First-principles data

| Compound | Space group | System | Theory | Computed smallest direct gap [eV] |
|---|---|---|---|---|
| LiTaTe2 | P6_3/mmc | - | DFT-r2SCAN | 0.961 |
| Ba2ZrGeO6 | Fm-3m | constrained to the Ba2ZrSnO6 lattice | DFT-r2SCAN | 3.453 |